Simulation summary

Within r2SCAN+D3(BJ), In2BAsSb2 [P3m1] is found to have an average volume per atom of 27 Å^3/atom.